Crystal; Space group; Functional; Result; measured
YHf2O5F; Pc; HSE06; calculated E_g^dir 5.78 eV; -
NaMnSnO4 (sodium manganese tin oxide); Pnma, orthorhombic; r2SCAN+U+rVV10; calculated E_g^dir 1.73 eV; -
AgVO3 (silver metavanadate); R32, rhombohedral; PBE; calculated E_g^dir 2.25 eV; -
NaAlSiO4; Pnma; r²SCAN; calculated E_g^dir 5.97 eV; -
La3SbO4Cl4; Pmm2; HSE06; "calculated E_g^dir 4.88 eV; mass per unit volume 5.32 g/cm³; ΔE vs. competing phases -8 meV atom⁻¹"; -
CsLuS2 (cesium lutetium sulfide); R-3m, rhombohedral; HSE06; calculated E_g^dir 3.75 eV; -
Sr(NH3)2Cl2; C2/m, monoclinic; HSE06; calculated E_g^dir 6.39 eV; -
Ag3FeCl6 (silver iron chloride); P-31m, trigonal; r2SCAN+rVV10; calculated E_g^dir 0.70 eV; -
CsBrF6 (cesium hexafluorobromate); R-3, rhombohedral; HSE06; calculated E_g^dir 5.26 eV; -
ThZrO4 (thorium zirconium oxide); C2/c, monoclinic; HSE06; "calculated E_g^dir 6.21 eV; mass per unit volume 7.93 g/cm³; ΔE vs. competing phases 43 meV atom⁻¹"; -
Fr2LiOs(CN)6; Fm-3m; HSE06; calculated E_g^dir 1.26 eV; -
CsIrTe2 (cesium iridium telluride); R-3m, rhombohedral; PBE; calculated E_g^dir 0.90 eV; -
MnGaCrO5 (manganese gallium chromium oxide); Cc, monoclinic; r2SCAN+U; calculated E_g^dir 0.85 eV; -
LiVTc2O6 (lithium vanadium technetium oxide); R3, rhombohedral; r2SCAN+U; calculated E_g^dir 0.76 eV; -
KNaLa2O4; I-4m2; HSE06; calculated E_g^dir 5.00 eV; -
HgO (mercury(II) oxide); Pnma, orthorhombic; PBE; calculated E_g^dir 1.66 eV; -
CsZnAsSe4; I-4, tetragonal; HSE06; calculated E_g^dir 2.56 eV; -
Cs2KLaCl6 (cesium potassium lanthanum chloride); Fm-3m, cubic; r2SCAN0; "calculated E_g^dir 7.45 eV; mass per unit volume 2.89 g/cm³; ΔE vs. competing phases 38 meV atom⁻¹"; -
Rb2MgBeF6 (rubidium magnesium beryllium fluoride); Fm-3m, cubic; HSE06; calculated E_g^dir 9.79 eV; -
KClO4 (potassium perchlorate); F-43m, cubic; PBE; calculated E_g^dir 5.18 eV; KClO4 (Pnma): band gap 6.0 eV (approximate value)
Mg5B6O14; P-1, triclinic; PBE0; "calculated E_g^dir 7.78 eV; mass per unit volume 2.77 g/cm³; ΔE vs. competing phases 60 meV atom⁻¹"; -
PbMgF6 (lead magnesium fluoride); R-3, rhombohedral; HSE06; calculated E_g^dir 5.50 eV; -
LuAlO3 (LuAP); C2/m, monoclinic; HSE06; "calculated E_g^dir 5.83 eV; mass per unit volume 6.69 g/cm³"; LuAlO3 (perovskite, Pnma): density 8.34 g/cm³ (single crystal)
Na5La3O7 (sodium lanthanum oxide); I-4m2, tetragonal; r2SCAN+rVV10; calculated E_g^dir 1.88 eV; -
Ni9O10 (nickel oxide); C2/m, monoclinic; r2SCAN+U; calculated E_g^dir 0.29 eV; -
LiAlVO4 (lithium aluminum vanadium oxide); Imma, orthorhombic; r²SCAN; calculated E_g^dir 0.74 eV; -
Pb2CdF6 (lead cadmium fluoride); I4/mmm, tetragonal; HSE06; calculated E_g^dir 5.00 eV; -
MnOsF6; P-1; r²SCAN; calculated E_g^dir 0.43 eV; -
BaGeWN4; I-4, tetragonal; HSE06; "calculated E_g^dir 3.80 eV; mass per unit volume 5.70 g/cm³; ΔE vs. competing phases 43 meV atom⁻¹"; -
HgTe; P2/c; r2SCAN+rVV10; calculated E_g^dir 0.60 eV; HgTe (F-43m): band gap 0.0 eV (300 K)
LiRhSe2; P-3m1; HSE06; calculated E_g^dir 1.54 eV; -
PbPtBr6 (lead platinum bromide); P42/m, tetragonal; HSE06; calculated E_g^dir 2.33 eV; -